RPBE gives O interstitial at the asymmetric Σ27 (1 -4 1)/(-11 -4 5) grain boundary in bcc Mo (θ = 35.4°) (site no. 46 of 87 in order of increasing energy from a machine-learning potential, 0.79 solutes per nm²) (remark: not checked against measurements; the solute changed the boundary's structure) a segregation energy from its most stable site in bulk Mo (negative if bound) of -1.62 eV.